an O vacancy in amorphous In-Ga-Zn oxide (In:Ga:Zn = 2:1:3), mean over O sites bonded to 1 In + 1 Ga + 2 Zn; r2SCAN (remark: a learned potential made the glass; not checked against measurements); energy relative to the average O site, charge +2 -0.02 eV
C14 ScOs2; RPBE + Boltzmann transport (remark: the same calculation in r2SCAN missed its lab check; the mean free path is too short for Boltzmann transport to be reliable); electron mean free path in the a direction at 295 K, as the ρλ product over the electron-phonon resistivity 1.67 nm; electron mean free path λ along c at 295 K, from the ρλ product and the phonon-limited resistivity 1.69 nm; λ_e along a (current-weighted, T = 295 K) 1.96 nm; electron mean free path along [001], weighted by contribution to the current, at 295 K 1.91 nm
SiO* ⟶ O* + Si* dissociation on the Si-terminated (10-12) facet of TaSi2; harmonic transition-state theory on rev-vdW-DF2 (remark: this method missed its lab check on barriers; the surface itself rearranges); log10 of the backward rate constant in site⁻¹ s⁻¹ at 300 °C and unit coverages 5.4
SiO2/Si0.75Ge0.25(110) strained to Si, Si dangling bond (backed by three Si, a centre of the Pb family) near the interface, 0.9 Å into the Si0.75Ge0.25 from interface 1, total charge 0, reaction: Si• + H2 → Si-H + H; r2SCAN (remark: one path at one site in one model; the released atom ends up bonded, not free; the reactants have a lower arrangement; the same calculation in HSE06 missed its lab check); forward activation energy 0.82 eV
bare alpha-Al2O3 (0001), P atom (bonded to 3 H, and to Al of the surface) of intact adsorbed PH3, adsorbed at an areal density of 0.73/nm²; r2SCAN on r2SCAN+rVV10 geometries; ground-state partial charge on P from Bader analysis 1.41 e; Bader charge of P with the core hole (hole charge included) 0.24 e; adsorbate Bader electron gain in the core-hole state (overstates charge transfer) 0.19
Li/Nb co-doped zinc-blende GaN (8.33% Li and 8.33% Nb, as fractions of cation sites), 0 GPa, Ga40Li4Nb4N48 quasirandom supercell, single configuration; HSE06 on r2SCAN+rVV10 geometries (remark: not checked against measurements); VBM relative to wurtzite, aligned at the anions 0.44 eV; CBM offset from the wurtzite phase with alignment at the anions 0.37 eV
gaseous WCp(CO)⁻, singlet, anion of: carbonyl(cyclopentadienyl)tungsten; ωB97M-V//ωB97X-D3(BJ) (remark: a ground state's spin is unsure; spin-contaminated; the ion may have a lower form); E_el(S = 1) − E_el(S = 0) 0.08 eV; electronic energy of the quintet relative to the singlet -0.07 eV
gaseous BMe2(OtBu)⁺, doublet, cation of: (tert-butoxy)dimethylborane; ωB97X-D3(BJ); Hirshfeld charge on B 0.31 e; Hirshfeld charge q of the least positively charged methyl ligand 0.17 e; highest signed partial charge on one Me ligand (Hirshfeld partitioning) 0.22 e; Hirshfeld (stockholder) charge of the t-butoxy moiety 0.30 e; Hirshfeld atomic spin population of boron 0.12; minimum Hirshfeld spin population on a single methyl ligand 0.24
a 5-atom Pd cluster on monolayer MoS2, unreacted with the surface; PBEsol (remark: the same calculation in r2SCAN+rVV10 missed its lab check); energy of the heaped or upright form less the flat-lying form 0.05 eV
Ca+Si co-substituted rocksalt Al0.67Sc0.33N (cation-site fractions: 4.17% Ca, 4.17% Si), 0 GPa, Al28Sc16Si2Ca2N48 quasirandom supercell, single configuration; PBEsol (remark: not checked against measurements); cell parameter a 4.242 Å
thermal atomic layer deposition of RuSi from sequential pulses of RuH2(PF3)4 and then SiH2I2 on the Ru/Si-terminated (110) surface of CsCl-type RuSi, doses: 10 Pa for 2 s then 100 Pa for 10 s, with 5 s purges; a mean-field microkinetic model on optB88-vdW//rev-vdW-DF2 (worse than guessing on published processes) (remark: this model missed its lab check; growth from the precursor alone may be false; some by-products' volatility is assumed; no growth of RuSi, with solid SiP favoured; that may be false, as this functional puts deposition too far uphill); net Ru growth per cycle at 100 °C 0.11 atoms/nm²; net Si growth per cycle at 100 °C 0.17 atoms/nm²
hydroxylated monoclinic ZrO2 (-111) surface with a bridging OH density of 4.5 nm⁻², bis(ethylcyclopentadienyl)ruthenium adsorbed on a full inhibitor layer of butanal (bound by butanal + H* → C4H9O*; 3.0 per nm²), less one molecule per cell,, simulation cell cross-section 1.33 nm²; transition-state theory on optB88-vdW//r2SCAN+rVV10 (remark: not checked against measurements; with estimated vibrations); Arrhenius desorption activation energy of the intact molecule at 250 °C 1.24 eV; log10 of the rate coefficient for molecular desorption in s⁻¹ at 150 °C 3.5; log10 of the rate coefficient for molecular desorption in s⁻¹ at 250 °C 6.3; log10 of the rate coefficient for molecular desorption in s⁻¹ at 350 °C 8.2
Mn at the Σ19 (116)[1-10] symmetric tilt grain boundary in bcc Mo, one solute atom per 0.61 nm²; r2SCAN (remark: not checked against measurements); surface segregation energy from a substitutional site in bulk Mo, solute left at its as-cleaved site (negative if bound) -1.16 eV
near-interface Al_In in an a-HfO2/a-In3GaZn2O8 stack, depth in a-In3GaZn2O8 = 1.5 Å, relative to interface 1; TASK (remark: one site in one model; one charge is only metastable; the glass itself may hold the carrier; the same calculation in HSE06 missed its lab check); (+1/0) charge transition level above the a-In3GaZn2O8 VBM -0.35 eV
gas-phase dissociative ionization e⁻ + Se(NEtMe)(OH) → Se(OH)⁺ + NEtMe + 2 e⁻; B2GP-PLYP-D3(BJ)//ωB97X-D3(BJ) (remark: not checked against measurements); thermodynamic energy threshold E_thr at 0 K 11.31 eV
perovskite BaTiO3, (110) film clamped to the lattice of SrRuO3, space group Amm2, pseudocubic axes a ≤ b; r2SCAN+rVV10 (remark: not checked against measurements); site-averaged Ti polar displacement δ_a 0.113 Å; average polar displacement of Ti along b 0.113 Å; mean Ti polar displacement along the c axis 0.000 Å